Relaxed structures from a DFT study of Re on Al's site in GaAl3P4 (P-43m)

They can include metastable forms and reference structures, such as a clean host or a free molecule. Learned potentials proposed many of the starting structures, and made any amorphous part.

A periodic cell (Al35Ga12P48Re, charge +1, atomic moments summing to 0.8 μB), relaxed in r2SCAN:
96
Lattice="5.4726 10.9453 5.4726 5.4726 5.4726 -10.9453 -5.4726 10.9453 -5.4726" pbc="T T T"
P 1.326 17.817 -15.022
Al 2.748 16.414 -13.65
P 1.371 15.041 -12.313
P 4.09 23.252 -12.314
Ga 0 10.944 -10.947
Al -2.733 13.681 -10.946
Al 2.749 13.682 -10.941
Ga 0.027 16.408 -10.928
Al 2.747 19.13 -10.936
P 1.382 12.304 -9.576
P -1.366 15.049 -9.578
P 4.106 15.056 -9.576
P 1.373 17.792 -9.565
P 4.097 20.526 -9.584
P 4.164 9.546 -9.54
Re 5.477 8.201 -8.206
Al 2.733 10.954 -8.176
Al 0.006 13.682 -8.2
Al 5.477 13.695 -8.208
Al 2.745 16.42 -8.201
Al 0.003 19.158 -8.199
Al 5.476 19.155 -8.209
Al 2.736 21.888 -8.206
Al 5.474 24.618 -8.209
P 4.15 6.871 -6.865
P 6.791 9.554 -6.875
P 1.361 9.58 -6.844
P -1.385 12.314 -6.838
P 4.104 12.33 -6.844
P 1.371 15.055 -6.84
P 6.844 15.057 -6.841
P 4.101 17.8 -6.841
P 1.37 20.526 -6.84
P 6.856 20.526 -6.833
P 4.103 23.262 -6.843
Ga 0.001 5.477 -5.479
Al 2.729 8.246 -5.464
Ga -0.003 10.954 -5.468
Ga 5.449 10.965 -5.458
Al -2.724 13.719 -5.481
Al 2.738 13.694 -5.468
Al 8.202 13.681 -5.478
Ga 0.005 16.428 -5.476
Ga 5.469 16.423 -5.479
Ga 10.919 16.409 -5.489
Al 8.204 19.127 -5.479
Al 2.733 19.159 -5.468
P 1.379 6.847 -4.115
P -1.381 9.587 -4.107
P 4.107 9.58 -4.096
P 1.375 12.317 -4.108
P 6.848 12.314 -4.103
P 9.578 15.042 -4.106
P -1.358 15.051 -4.102
P 4.11 15.058 -4.103
P 1.371 17.789 -4.099
P 6.835 17.797 -4.101
P 4.104 20.528 -4.105
Al 8.203 16.415 -2.769
Al 2.746 5.479 -2.741
Al 0.007 8.222 -2.737
Al 2.739 10.954 -2.731
Al 0.016 13.685 -2.737
Al 5.478 13.689 -2.739
Al 2.738 16.418 -2.735
Al -0.01 19.151 -2.742
Al 5.462 19.159 -2.736
Al 2.728 21.885 -2.74
P 1.372 4.108 -1.381
P -1.365 6.839 -1.373
P 4.1 6.848 -1.37
P 1.371 9.587 -1.369
P -1.361 12.326 -1.374
P 4.111 12.323 -1.371
P 1.371 15.054 -1.368
P 6.858 15.062 -1.372
P 4.102 17.792 -1.37
P 1.36 20.521 -1.367
Ga 0.034 5.492 -0.016
Al 2.741 8.221 -0.003
Ga 5.475 10.949 0
Ga 0.005 10.95 0.005
Al 2.743 13.686 -0.004
Ga 0.001 16.418 -0.002
Al 2.732 19.154 -0.002
P 1.374 6.856 1.37
P 4.104 9.585 1.368
P 1.374 12.325 1.366
P 6.846 12.318 1.369
P 4.108 15.056 1.364
P 1.372 17.788 1.368
Al 2.745 5.479 2.705
Al 2.731 10.947 2.729
Al 5.476 13.686 2.723
Al 2.741 16.416 2.732
P 4.103 12.323 4.089

A periodic cell (Al17Ga6P24Re, charge +2, net moment 2 μB), relaxed in HSE06 with forces of up to 0.12 eV/Å left:
48
Lattice="-5.4726 -5.4726 5.4726 -5.4726 5.4726 5.4726 -5.4726 0 -10.9453" pbc="T T T"
P -6.797 1.407 -6.877
Al -8.198 -2.682 -5.491
Ga -10.893 0.034 -5.51
Al -8.223 2.79 -5.454
Ga -5.4 -0.021 -5.447
P -9.633 -4.059 -4.062
P -12.266 -1.398 -4.069
P -6.833 -1.361 -4.112
P -9.565 1.379 -4.111
Al -8.186 0.021 -2.78
Re -10.95 -2.726 -2.73
Al -13.706 0.021 -2.694
Al -2.736 -0.009 -2.737
Al -10.946 2.739 -2.737
Al -5.478 2.733 -2.709
P -9.626 -1.396 -1.401
P -4.096 -1.379 -1.375
P -12.33 1.383 -1.361
P -6.854 1.351 -1.366
P -9.571 4.088 -1.373
Al -8.188 -2.784 0.013
Ga -11 0.035 0.036
Ga -5.473 -0.019 -0.015
Ga -0.075 -0.021 -0.028
Al -8.202 2.725 0.004
P -9.577 -4.089 1.386
P -12.324 -1.36 1.391
P -6.853 -1.373 1.351
P -9.562 1.351 1.364
P -4.127 1.37 1.371
P -6.849 4.095 1.373
Al -5.47 -2.739 2.707
Al -8.21 -0.025 2.736
Al -2.751 -0.004 2.681
Al -10.927 2.731 2.728
Al -5.494 2.732 2.744
Al -13.671 -0.002 2.792
P -6.843 -4.087 4.087
P -9.567 -1.375 4.12
P -4.099 -1.362 4.086
P -12.294 1.371 4.102
P -6.857 1.351 4.107
P -4.116 4.112 4.112
Al -8.232 -2.784 5.461
Ga -10.946 -0.018 5.484
Al -8.217 2.724 5.468
P -9.566 1.351 6.838
P -6.849 4.088 6.845

A periodic cell (Al17Ga6P24Re, charge +1, net moment 1 μB), relaxed in HSE06:
48
Lattice="-5.4726 -5.4726 5.4726 -5.4726 5.4726 5.4726 -5.4726 0 -10.9453" pbc="T T T"
P -6.797 1.387 -6.882
Al -8.207 -2.709 -5.482
Ga -10.921 0.009 -5.493
Ga -5.439 -0.011 -5.469
Al -8.208 2.767 -5.472
P -9.629 -4.079 -4.065
P -12.265 -1.4 -4.069
P -6.834 -1.374 -4.113
P -9.56 1.371 -4.12
Al -8.192 0.006 -2.772
Re -10.947 -2.735 -2.733
Al -13.69 0.005 -2.709
Al -2.733 -0.005 -2.741
Al -10.942 2.73 -2.743
Al -5.473 2.729 -2.724
P -9.62 -1.397 -1.41
P -4.093 -1.38 -1.376
P -12.324 1.376 -1.363
P -6.852 1.356 -1.372
P -9.574 4.087 -1.373
Al -8.201 -2.774 -0.003
Ga -10.967 0.009 0.01
Ga -5.473 -0.017 -0.017
Ga -0.031 -0.011 -0.013
Al -8.209 2.725 0.001
P -6.853 -1.376 1.35
P -9.575 -4.1 1.375
P -12.316 -1.366 1.38
P -9.573 1.355 1.366
P -4.117 1.363 1.363
P -6.845 4.095 1.365
Al -5.47 -2.741 2.714
Al -8.209 -0.017 2.732
Al -2.743 -0.008 2.696
Al -10.934 2.73 2.732
Al -5.483 2.73 2.733
Al -13.677 -0.006 2.767
P -6.837 -4.099 4.09
P -9.563 -1.379 4.113
P -4.1 -1.368 4.089
P -12.301 1.362 4.099
P -6.845 1.355 4.099
P -4.11 4.099 4.102
Al -8.213 -2.773 5.466
Ga -10.94 -0.014 5.477
Al -8.207 2.724 5.466
P -9.562 1.354 6.839
P -6.842 4.088 6.839

A periodic cell (Al17Ga6P24Re), relaxed in HSE06 with forces of up to 0.11 eV/Å left:
48
Lattice="-5.4726 -5.4726 5.4726 -5.4726 5.4726 5.4726 -5.4726 0 -10.9453" pbc="T T T"
P -6.815 1.406 -6.869
Al -8.212 -2.721 -5.475
Ga -10.943 -0.001 -5.471
Ga -5.469 0.001 -5.479
Al -8.21 2.749 -5.47
P -9.608 -4.065 -4.072
P -12.272 -1.405 -4.058
P -6.842 -1.365 -4.102
P -9.576 1.376 -4.107
P -4.104 1.37 -4.101
Re -10.947 -2.747 -2.734
Al -5.478 -2.737 -2.733
Al -13.678 0.001 -2.726
Al -8.218 0.002 -2.748
Al -2.737 0.001 -2.737
Al -10.947 2.735 -2.735
P -9.621 -1.406 -1.413
P -4.102 -1.373 -1.368
P -12.321 1.377 -1.364
P -6.848 1.366 -1.378
P -9.575 4.096 -1.368
Al -8.222 -2.746 -0.008
Ga -10.949 0.001 -0.005
Ga -5.481 -0.006 -0.004
Ga -0.007 0.003 0.006
Al -8.211 2.728 -0.001
P -12.318 -1.36 1.373
P -6.856 -1.378 1.363
P -9.579 1.368 1.374
P -4.105 1.361 1.365
P -6.845 4.099 1.367
Al -10.946 -2.734 2.737
Al -5.475 -2.735 2.734
Al -13.691 0.004 2.744
Al -8.21 -0.005 2.736
Al -2.728 0.004 2.73
Al -5.47 2.735 2.732
P -6.845 -4.102 4.101
P -9.564 -1.379 4.109
P -4.103 -1.361 4.098
P -12.315 1.363 4.109
P -6.841 1.367 4.099
P -4.108 4.107 4.104
Al -8.199 -2.745 5.483
Ga -10.94 -0.006 5.474
Al -8.209 2.729 5.473
P -9.573 1.366 6.848
P -6.845 4.096 6.842

A periodic cell (Al17Ga6P24Re, charge -1, net moment 1 μB), relaxed in HSE06:
48
Lattice="-5.4726 -5.4726 5.4726 -5.4726 5.4726 5.4726 -5.4726 0 -10.9453" pbc="T T T"
P -6.849 -1.354 -9.563
Al -8.223 0.01 -8.187
P -6.87 1.418 -6.852
P -9.583 -1.374 -6.83
Al -8.192 -2.734 -5.476
Ga -5.492 0.021 -5.495
Al -8.229 2.737 -5.469
Ga -10.928 -5.448 -5.449
Ga -10.965 -0.036 -5.429
P -9.55 -4.053 -4.089
P -6.83 -1.368 -4.103
P -9.584 1.37 -4.093
P -12.286 -1.433 -4.027
Re -10.95 -2.799 -2.737
Al -13.67 -0.018 -2.732
Al -8.224 -0.019 -2.74
Al -2.737 0.009 -2.737
Al -10.948 2.734 -2.737
P -9.608 -1.439 -1.447
P -4.103 -1.364 -1.364
P -12.309 1.37 -1.379
P -6.853 1.378 -1.387
P -9.574 4.117 -1.381
Al -8.216 -2.728 -0.027
Ga -10.924 -0.037 -0.048
Ga -5.491 0.007 -0.004
Al -8.218 2.744 -0.01
P -9.568 -4.1 1.358
P -12.309 -1.372 1.356
P -6.855 -1.372 1.37
P -9.58 1.365 1.357
P -4.119 1.364 1.37
P -6.843 4.108 1.364
Al -10.941 -2.734 2.724
Al -5.481 -2.735 2.748
Al -13.67 0.008 2.716
Al -8.21 0.013 2.737
Al -10.938 2.736 2.732
Al -5.481 2.736 2.742
P -6.855 -4.1 4.115
P -9.566 -1.373 4.102
P -12.303 1.366 4.102
P -6.839 1.365 4.116
P -4.119 4.106 4.106
Al -8.205 -2.727 5.501
Ga -10.93 0.008 5.474
Al -8.203 2.743 5.483
P -9.569 1.378 6.859

A periodic cell (Al17Ga6P24Re, charge -2, net moment 2 μB), relaxed in HSE06:
48
Lattice="-5.4726 -5.4726 5.4726 -5.4726 5.4726 5.4726 -5.4726 0 -10.9453" pbc="T T T"
P -6.831 -1.347 -9.563
Al -8.184 0.045 -8.182
P -9.549 -1.37 -6.847
P -6.828 1.435 -6.845
P -9.571 4.092 -6.844
Ga -10.903 -5.438 -5.459
Al -8.203 -2.767 -5.476
Ga -5.516 0.03 -5.482
Al -8.216 2.706 -5.469
P -9.592 -4.028 -4.092
P -12.298 -1.449 -4.1
P -6.851 -1.384 -4.099
P -9.589 1.343 -4.094
P -4.104 1.37 -4.095
Al -13.645 -0.051 -2.758
Al -5.492 2.744 -2.753
Re -10.953 -2.744 -2.735
Al -5.482 -2.734 -2.733
Al -8.25 -0.052 -2.718
Al -2.739 0.005 -2.735
Al -10.946 2.716 -2.736
P -6.838 -4.102 -1.357
P -9.593 -1.456 -1.38
P -4.107 -1.368 -1.359
P -12.304 1.343 -1.38
P -6.864 1.374 -1.384
P -9.589 4.125 -1.38
Al -8.216 -2.726 0.006
Ga -10.921 -0.054 -0.024
Ga -5.491 0.011 0.002
Al -8.23 2.75 -0.016
P -12.343 -1.367 1.373
P -6.836 -1.37 1.393
P -9.582 1.379 1.37
P -4.109 1.373 1.361
P -6.844 4.106 1.36
Al -13.71 0.046 2.711
Al -8.209 0.02 2.737
Al -5.468 2.743 2.734
Al -5.457 -2.73 2.752
P -6.845 -4.102 4.096
P -9.585 -1.369 4.08
P -6.837 1.381 4.103
Al -8.205 -2.725 5.467
Ga -5.494 -0.053 5.49
Ga -10.931 0.009 5.47
Al -8.19 2.753 5.489
P -9.557 1.375 6.853

A periodic cell (Al17Ga6P24Re, charge +4), relaxed in HSE06:
48
Lattice="-5.4726 -5.4726 5.4726 -5.4726 5.4726 5.4726 -5.4726 0 -10.9453" pbc="T T T"
P -6.747 1.453 -6.905
Ga -10.861 0.071 -5.552
Al -8.16 -2.646 -5.53
Ga -5.335 -0.076 -5.387
Al -8.256 2.827 -5.419
P -6.829 -1.373 -4.102
P -9.562 1.367 -4.107
P -9.683 -4.015 -4.034
P -12.245 -1.41 -4.041
Al -8.147 0.043 -2.793
Re -10.948 -2.711 -2.731
Al -2.734 -0.018 -2.737
Al -10.944 2.736 -2.739
Al -5.482 2.732 -2.695
P -9.651 -1.403 -1.42
P -4.09 -1.371 -1.374
P -6.842 1.347 -1.352
P -12.329 1.374 -1.367
P -9.572 4.075 -1.374
Al -8.147 -2.799 0.036
Ga -5.466 -0.028 -0.016
Al -8.188 2.717 0.013
Ga -11.029 0.069 0.076
P -9.576 -4.068 1.388
P -12.321 -1.36 1.397
P -6.841 -1.364 1.353
P -9.544 1.347 1.365
P -4.129 1.378 1.384
P -6.854 4.102 1.37
Al -2.775 -0.035 2.643
Al -5.466 -2.74 2.694
Al -8.212 -0.04 2.736
Al -10.901 2.725 2.731
Al -5.52 2.723 2.739
Al -13.642 -0.031 2.832
P -6.845 -4.065 4.086
P -9.579 -1.366 4.118
P -4.101 -1.364 4.082
P -6.877 1.345 4.109
P -12.29 1.382 4.091
P -4.124 4.098 4.101
Al -8.277 -2.801 5.435
Ga -5.611 5.395 5.381
Ga -10.955 -0.025 5.481
Al -8.233 2.717 5.46
P -9.58 1.347 6.825
P -6.847 4.075 6.845
Al -8.276 0.045 8.268

A periodic cell (Al17Ga6P24Re, charge -4), relaxed in HSE06 with forces of up to 0.11 eV/Å left:
48
Lattice="-5.4726 -5.4726 5.4726 -5.4726 5.4726 5.4726 -5.4726 0 -10.9453" pbc="T T T"
P -6.826 -1.329 -9.574
Al -8.166 0.074 -8.187
P -9.516 -1.371 -6.852
P -6.828 1.469 -6.855
Ga -10.879 -5.414 -5.463
Al -8.173 -2.774 -5.479
Ga -5.524 0.06 -5.495
Al -8.222 2.695 -5.486
P -9.573 -3.989 -4.106
P -12.279 -1.483 -4.101
P -6.839 -1.384 -4.097
P -9.589 1.329 -4.106
Al -13.612 -0.07 -2.774
Re -10.944 -2.757 -2.742
Al -5.465 -2.724 -2.738
Al -8.261 -0.067 -2.724
Al -2.731 0.026 -2.746
Al -10.936 2.712 -2.745
P -6.827 -4.087 -1.369
P -9.585 -1.486 -1.402
P -4.104 -1.336 -1.366
P -12.283 1.328 -1.389
P -6.869 1.393 -1.402
P -9.58 4.145 -1.386
Al -8.206 -2.711 -0.008
Ga -10.896 -0.076 -0.038
Ga -5.496 0.038 -0.006
Al -8.222 2.774 -0.025
P -6.83 4.136 1.35
P -9.572 -4.084 1.367
P -12.357 -1.362 1.356
P -6.827 -1.344 1.4
P -9.57 1.401 1.359
P -4.101 1.388 1.352
Al -10.968 -2.706 2.704
Al -5.442 -2.708 2.748
Al -13.712 0.078 2.696
Al -8.198 0.056 2.735
Al -5.464 2.76 2.723
P -6.833 -4.086 4.088
P -9.582 -1.346 4.06
P -6.823 1.407 4.098
Al -8.195 -2.708 5.459
Ga -5.495 -0.082 5.483
Ga -10.912 0.037 5.459
Al -8.181 2.777 5.475
P -9.534 1.393 6.853
P -9.559 -1.378 9.558

A periodic cell (Al17Ga6P24Re, charge -3, net moment 1 μB), relaxed in HSE06 with forces of up to 0.13 eV/Å left:
48
Lattice="-5.4726 -5.4726 5.4726 -5.4726 5.4726 5.4726 -5.4726 0 -10.9453" pbc="T T T"
P -6.83 -1.346 -9.563
Al -8.193 0.03 -8.177
P -9.545 -1.39 -6.836
P -6.862 1.415 -6.826
Al -8.177 -2.767 -5.474
Ga -5.505 0.025 -5.493
Al -8.221 2.712 -5.478
Ga -10.885 -5.436 -5.447
Ga -10.968 -0.076 -5.44
P -9.554 -4.017 -4.099
P -12.255 -1.48 -4.063
P -6.831 -1.389 -4.094
P -9.579 1.336 -4.099
Al -13.614 -0.071 -2.764
Re -10.962 -2.824 -2.72
Al -8.25 -0.065 -2.723
Al -2.725 0.014 -2.74
Al -10.935 2.706 -2.741
P -9.597 -1.489 -1.438
P -4.096 -1.357 -1.363
P -12.286 1.333 -1.386
P -6.851 1.379 -1.4
P -9.57 4.121 -1.385
Ga -10.893 -0.086 -0.054
Al -8.215 -2.721 -0.025
Ga -5.486 0.024 -0.003
Al -8.215 2.747 -0.02
P -9.564 -4.104 1.363
P -12.329 -1.379 1.359
P -6.834 -1.37 1.382
P -9.576 1.377 1.358
P -4.1 1.371 1.362
P -6.832 4.116 1.35
Al -10.943 -2.724 2.715
Al -5.451 -2.734 2.745
Al -13.694 0.039 2.696
Al -8.194 0.039 2.728
Al -10.934 2.733 2.737
Al -5.468 2.742 2.727
P -6.834 -4.101 4.104
P -9.558 -1.362 4.079
P -12.297 1.365 4.104
P -6.823 1.386 4.099
P -4.098 4.094 4.091
Al -8.183 -2.714 5.487
Ga -10.912 0.021 5.463
Al -8.179 2.755 5.48
P -9.536 1.374 6.854

A periodic cell (Al17Ga6P24Re, charge +3, net moment 1 μB), relaxed in HSE06:
48
Lattice="-5.4726 -5.4726 5.4726 -5.4726 5.4726 5.4726 -5.4726 0 -10.9453" pbc="T T T"
P -6.746 1.394 -6.888
Al -8.169 -2.672 -5.509
Ga -10.879 0.042 -5.537
Ga -5.366 -0.045 -5.433
Al -8.243 2.803 -5.447
P -9.681 -4.072 -4.058
P -12.23 -1.396 -4.064
P -6.816 -1.376 -4.115
P -9.558 1.359 -4.114
Al -8.153 0.019 -2.796
Re -10.949 -2.73 -2.736
Al -2.735 -0.012 -2.741
Al -10.942 2.734 -2.743
Al -5.476 2.728 -2.707
P -9.657 -1.397 -1.415
P -4.094 -1.371 -1.376
P -6.85 1.346 -1.365
P -12.328 1.364 -1.368
P -9.564 4.075 -1.381
Ga -0.105 -0.041 -0.053
Al -8.16 -2.801 0.021
Ga -5.47 -0.022 -0.017
Al -8.189 2.721 0.009
Ga -11.005 0.043 0.053
P -6.846 -1.37 1.348
P -9.572 -4.081 1.382
P -12.32 -1.368 1.386
P -9.554 1.348 1.359
P -4.134 1.372 1.375
P -6.847 4.103 1.367
Al -5.466 -2.744 2.698
Al -8.207 -0.028 2.732
Al -2.769 -0.022 2.655
Al -10.904 2.728 2.728
Al -5.511 2.727 2.736
Al -13.645 -0.019 2.809
P -6.846 -4.079 4.081
P -9.569 -1.371 4.115
P -4.094 -1.373 4.083
P -6.859 1.347 4.107
P -12.281 1.374 4.091
P -4.13 4.099 4.108
Al -8.258 -2.801 5.444
Ga -10.945 -0.022 5.478
Al -8.226 2.72 5.456
P -9.567 1.346 6.829
P -6.849 4.077 6.843
Al -8.262 0.02 8.26

A periodic cell (Al17Ga6P24Re, charge -2), relaxed in HSE06:
48
Lattice="-5.4726 -5.4726 5.4726 -5.4726 5.4726 5.4726 -5.4726 0 -10.9453" pbc="T T T"
P -6.849 -1.353 -9.562
Al -8.229 0.008 -8.178
P -6.886 1.418 -6.87
P -9.57 -1.394 -6.819
Al -8.172 -2.753 -5.465
Ga -5.495 0.023 -5.524
Al -8.234 2.721 -5.497
Ga -10.908 -5.445 -5.437
Ga -10.967 -0.072 -5.403
P -9.527 -4.046 -4.085
P -6.805 -1.376 -4.111
P -9.569 1.352 -4.093
P -12.29 -1.469 -4.004
Re -10.945 -2.831 -2.739
Al -13.662 -0.04 -2.749
Al -8.21 -0.043 -2.742
Al -2.73 0.009 -2.746
Al -10.941 2.717 -2.747
P -9.584 -1.471 -1.489
P -4.093 -1.365 -1.367
P -12.303 1.354 -1.393
P -6.845 1.384 -1.399
P -9.559 4.115 -1.399
Al -8.201 -2.726 -0.056
Ga -10.903 -0.074 -0.089
Ga -5.491 0.009 -0.011
Al -8.214 2.744 -0.02
P -9.554 -4.105 1.337
P -12.307 -1.39 1.329
P -9.577 1.355 1.339
P -6.847 -1.377 1.368
P -4.122 1.358 1.368
P -6.834 4.11 1.352
Al -10.931 -2.736 2.704
Al -13.653 0.007 2.69
Al -8.201 0.022 2.727
Al -10.918 2.73 2.721
Al -5.483 2.729 2.737
Al -5.475 -2.741 2.751
P -6.854 -4.105 4.119
P -9.555 -1.377 4.087
P -12.283 1.358 4.087
P -6.823 1.352 4.115
P -4.125 4.1 4.093
Al -8.202 -2.725 5.512
Ga -10.913 0.009 5.463
Al -8.185 2.74 5.477
P -9.559 1.382 6.852

A periodic cell (Al17Ga6P24Re, charge +2, net moment 2 μB), relaxed in DD-RSH-CAM:
48
Lattice="-5.4726 -5.4726 5.4726 -5.4726 5.4726 5.4726 -5.4726 0 -10.9453" pbc="T T T"
P -6.804 1.409 -6.878
Al -8.198 -2.681 -5.491
Ga -10.894 0.033 -5.509
Al -8.222 2.792 -5.453
Ga -5.401 -0.019 -5.449
P -9.627 -4.057 -4.06
P -12.274 -1.4 -4.067
P -6.835 -1.363 -4.11
P -9.562 1.383 -4.11
Al -8.186 0.023 -2.782
Re -10.95 -2.725 -2.729
Al -13.706 0.022 -2.692
Al -2.736 -0.009 -2.737
Al -10.947 2.739 -2.737
Al -5.478 2.734 -2.709
P -9.618 -1.398 -1.403
P -4.093 -1.382 -1.377
P -12.332 1.387 -1.363
P -6.856 1.353 -1.368
P -9.569 4.084 -1.374
Al -8.188 -2.786 0.014
Ga -11 0.033 0.035
Ga -5.473 -0.019 -0.015
Ga -0.074 -0.019 -0.026
Al -8.202 2.724 0.005
P -9.575 -4.087 1.39
P -12.326 -1.362 1.395
P -6.856 -1.376 1.353
P -9.559 1.353 1.367
P -4.125 1.373 1.374
P -6.852 4.091 1.376
Al -5.469 -2.739 2.707
Al -8.21 -0.025 2.736
Al -2.75 -0.004 2.679
Al -10.927 2.731 2.727
Al -5.494 2.732 2.745
Al -13.672 -0.002 2.793
P -6.845 -4.085 4.083
P -9.565 -1.377 4.118
P -4.096 -1.363 4.082
P -12.296 1.374 4.099
P -6.86 1.352 4.105
P -4.114 4.109 4.111
Al -8.232 -2.786 5.46
Ga -10.947 -0.018 5.483
Al -8.217 2.723 5.468
P -9.563 1.353 6.84
P -6.851 4.084 6.846

A periodic cell (Al17Ga6P24Re, charge +1, net moment 1 μB), relaxed in DD-RSH-CAM:
48
Lattice="-5.4726 -5.4726 5.4726 -5.4726 5.4726 5.4726 -5.4726 0 -10.9453" pbc="T T T"
P -6.801 1.389 -6.885
Al -8.209 -2.709 -5.482
Ga -10.922 0.008 -5.493
Ga -5.439 -0.011 -5.469
Al -8.206 2.766 -5.471
P -9.626 -4.076 -4.062
P -12.269 -1.402 -4.067
P -6.837 -1.377 -4.11
P -9.558 1.374 -4.118
Al -8.192 0.006 -2.773
Re -10.948 -2.734 -2.732
Al -13.69 0.005 -2.709
Al -2.733 -0.005 -2.741
Al -10.942 2.73 -2.743
Al -5.473 2.73 -2.724
P -9.616 -1.399 -1.412
P -4.091 -1.382 -1.378
P -12.326 1.379 -1.365
P -6.855 1.359 -1.374
P -9.572 4.084 -1.375
Al -8.202 -2.774 -0.003
Ga -10.967 0.008 0.01
Ga -5.473 -0.016 -0.017
Ga -0.03 -0.011 -0.013
Al -8.208 2.725 0.001
P -9.572 -4.098 1.378
P -12.319 -1.368 1.383
P -6.856 -1.379 1.352
P -9.57 1.357 1.369
P -4.114 1.366 1.366
P -6.847 4.092 1.368
Al -5.47 -2.741 2.713
Al -8.208 -0.017 2.732
Al -2.742 -0.008 2.696
Al -10.934 2.73 2.731
Al -5.483 2.73 2.733
Al -13.678 -0.006 2.767
P -6.84 -4.097 4.086
P -9.561 -1.381 4.11
P -4.098 -1.371 4.086
P -12.303 1.365 4.096
P -6.848 1.357 4.096
P -4.107 4.097 4.1
Al -8.212 -2.774 5.466
Ga -10.94 -0.014 5.477
Al -8.207 2.724 5.466
P -9.559 1.357 6.842
P -6.844 4.085 6.841

A periodic cell (Al17Ga6P24Re), relaxed in DD-RSH-CAM with forces of up to 0.11 eV/Å left:
48
Lattice="-5.4726 -5.4726 5.4726 -5.4726 5.4726 5.4726 -5.4726 0 -10.9453" pbc="T T T"
Al -8.201 0.004 -8.215
P -6.818 1.409 -6.872
Al -8.212 -2.721 -5.475
Ga -10.943 -0.001 -5.47
Ga -5.469 0.002 -5.48
Al -8.21 2.749 -5.47
P -9.605 -4.061 -4.069
P -12.275 -1.408 -4.055
P -6.844 -1.367 -4.1
P -9.573 1.378 -4.105
Re -10.947 -2.746 -2.734
Al -5.478 -2.737 -2.733
Al -13.678 0.001 -2.727
Al -8.217 0.002 -2.747
Al -2.737 0.001 -2.737
Al -10.947 2.735 -2.735
P -6.845 -4.107 -1.367
P -9.618 -1.409 -1.415
P -4.1 -1.375 -1.371
P -12.324 1.379 -1.367
P -6.85 1.369 -1.381
P -9.572 4.093 -1.371
Al -8.222 -2.745 -0.009
Ga -10.949 0 -0.005
Ga -5.481 -0.006 -0.004
Ga -0.006 0.005 0.007
Al -8.211 2.728 -0.001
P -9.574 -4.1 1.375
P -12.321 -1.363 1.375
P -6.858 -1.381 1.366
P -9.576 1.37 1.377
P -4.103 1.364 1.367
P -6.847 4.096 1.37
Al -10.946 -2.733 2.736
Al -5.475 -2.735 2.735
Al -13.691 0.005 2.743
Al -8.21 -0.005 2.736
Al -5.47 2.735 2.732
P -6.848 -4.099 4.099
P -9.561 -1.382 4.106
P -4.1 -1.364 4.096
P -6.843 1.369 4.096
P -4.106 4.105 4.103
Al -8.199 -2.745 5.483
Ga -10.939 -0.006 5.474
Al -8.209 2.729 5.473
P -6.848 4.093 6.844
P -9.57 1.369 6.851

A periodic cell (Al17Ga6P24Re, charge -1, net moment 1 μB), relaxed in DD-RSH-CAM:
48
Lattice="-5.4726 -5.4726 5.4726 -5.4726 5.4726 5.4726 -5.4726 0 -10.9453" pbc="T T T"
P -6.851 -1.355 -9.561
Al -8.224 0.011 -8.186
P -6.877 1.422 -6.854
P -9.58 -1.377 -6.832
Al -8.189 -2.735 -5.477
Ga -5.494 0.024 -5.497
Al -8.231 2.736 -5.468
Ga -10.927 -5.445 -5.446
Ga -10.964 -0.037 -5.427
P -9.544 -4.048 -4.086
P -6.832 -1.369 -4.102
P -9.582 1.371 -4.088
P -12.289 -1.437 -4.024
Re -10.95 -2.801 -2.737
Al -13.671 -0.019 -2.734
Al -8.222 -0.019 -2.739
Al -2.737 0.009 -2.737
Al -10.948 2.734 -2.737
P -9.605 -1.442 -1.451
P -4.1 -1.367 -1.367
P -12.312 1.372 -1.383
P -6.856 1.381 -1.389
P -9.572 4.116 -1.384
Ga -10.925 -0.039 -0.05
Al -8.215 -2.727 -0.027
Ga -5.492 0.007 -0.004
Al -8.219 2.744 -0.01
P -9.565 -4.098 1.36
P -12.312 -1.376 1.358
P -6.857 -1.375 1.373
P -9.579 1.366 1.358
P -4.117 1.367 1.372
P -6.845 4.105 1.367
Al -10.941 -2.735 2.723
Al -5.482 -2.735 2.748
Al -13.669 0.01 2.715
Al -8.21 0.014 2.737
Al -10.938 2.736 2.731
Al -5.48 2.736 2.742
P -6.858 -4.097 4.113
P -9.563 -1.376 4.099
P -12.305 1.368 4.1
P -6.84 1.366 4.115
P -4.118 4.104 4.105
Al -8.205 -2.726 5.502
Ga -10.929 0.007 5.474
Al -8.202 2.743 5.483
P -9.566 1.381 6.861

A periodic cell (Al17Ga6P24Re, charge -2, net moment 2 μB), relaxed in DD-RSH-CAM:
48
Lattice="-5.4726 -5.4726 5.4726 -5.4726 5.4726 5.4726 -5.4726 0 -10.9453" pbc="T T T"
P -6.833 -1.348 -9.56
Al -8.186 0.046 -8.182
P -9.545 -1.372 -6.847
P -6.835 1.44 -6.847
P -9.57 4.091 -6.844
Ga -10.902 -5.435 -5.456
Al -8.2 -2.768 -5.478
Ga -5.517 0.034 -5.485
Al -8.22 2.704 -5.467
P -9.586 -4.022 -4.089
P -12.303 -1.455 -4.098
P -6.852 -1.385 -4.099
P -9.587 1.343 -4.09
Al -13.646 -0.051 -2.759
Al -5.494 2.744 -2.755
Re -10.953 -2.745 -2.735
Al -5.483 -2.734 -2.734
Al -8.248 -0.053 -2.717
Al -2.739 0.005 -2.735
Al -10.946 2.716 -2.736
P -6.84 -4.099 -1.359
P -9.587 -1.462 -1.382
P -4.105 -1.371 -1.362
P -12.306 1.343 -1.385
P -6.867 1.377 -1.386
P -9.587 4.124 -1.383
Al -8.213 -2.725 0.009
Ga -10.921 -0.057 -0.027
Ga -5.492 0.011 0.002
Al -8.231 2.751 -0.016
P -9.574 -4.1 1.38
P -12.348 -1.369 1.373
P -6.837 -1.372 1.398
P -9.582 1.38 1.37
P -4.106 1.376 1.362
P -6.846 4.103 1.363
Al -13.709 0.047 2.711
Al -8.209 0.021 2.737
Al -5.468 2.743 2.735
Al -5.456 -2.73 2.754
P -6.848 -4.1 4.094
P -9.584 -1.371 4.075
P -6.838 1.383 4.103
Al -8.208 -2.724 5.464
Ga -5.495 -0.056 5.492
Ga -10.93 0.009 5.47
Al -8.189 2.754 5.489
P -9.554 1.378 6.856
